Simulation summary

According to r2SCAN+rVV10, O7SrTa2Tl2 in C2/m has a nearest-neighbour Ta–O distance of 1.87 Å, a nearest-neighbour Tl–O distance of 2.62 Å and a nearest-neighbour Sr–O distance of 2.73 Å.
At the r²SCAN level, FeNb2P in P2_1/m shows a nearest-neighbour Fe–P distance of 2.30 Å, a nearest-neighbour Nb–Fe distance of 2.54 Å and a nearest-neighbour Nb–P distance of 2.59 Å.
According to r²SCAN, Hf2LaZn9 in R-3m has a smallest zinc–zinc separation d_min of 2.55 Å, a nearest-neighbour Hf–Zn distance of 2.96 Å and a nearest-neighbour La–Zn distance of 3.04 Å.
According to r2SCAN+rVV10, FeLa4Sb2Se10 in Pbcm has a nearest-neighbour Fe–Se distance of 2.40 Å, a nearest-neighbour Sb–Se distance of 2.61 Å and a nearest-neighbour La–Se distance of 3.03 Å.